DFT-HSE06 gives orthorhombic GePtO4 (space group No. 65) a theoretical Eg of 1.22 eV.
evGW@r²SCAN predicts that CsRbSn2F6 (space group Amm2) has a theoretical Eg of 5.23 eV.
HISS+SOC predicts that hexagonal Rh2Ta (space group No. 194) has a theoretical Eg of 0.00 eV.
GLLB-SC predicts that Cs2CaCd2Se4 (space group C2/m) (-3% biaxial strain in the (010) plane, other dimensions held) has a theoretical Eg of 3.11 eV.
rev-vdW-DF2 gives orthorhombic CdPb4Te5 (space group No. 71) (remark: doubtful: the gap is so narrow that the bands may be crossed or inverted) a theoretical Eg of 0.13 eV.
DFT-HSE06 predicts that monoclinic BiTl2Ag3O6 (space group No. 12) (+1.6% biaxial strain parallel to (100)) has a theoretical Eg of 2.05 eV.
BEEF-vdW predicts that monoclinic CaTlNaS2 (space group No. 12) has a theoretical Eg of 2.08 eV.
PBEsol0 gives rhombohedral In2ScLaO6 (space group No. 148) (ε_[11-20] = +1.6%, uniaxial) a theoretical Eg of 4.97 eV.
HISS+SOC gives monoclinic Ag4SrBa3Se6 (space group No. 8) a theoretical Eg of 2.30 eV.
GW (G₀W₀@r²SCAN) predicts that SrSi2-type barium disilicide (under uniaxial strain of +1.5% in the [001] direction, other dimensions fixed) (remark: doubtful) has a theoretical Eg of 0.32 eV. In experiments on unstrained BaSi2 (phase not stated), the band gap is 1.3 eV (indirect, approximate).
DFT-HSE06 gives FeNi2Te4 (space group C2/m) (+3% biaxial strain in the (001) plane) a theoretical Eg of 0.00 eV.
RS-DDH gives monoclinic CaGe2O5 (ε_[010] = -2%, uniaxial) a theoretical Eg of 5.77 eV.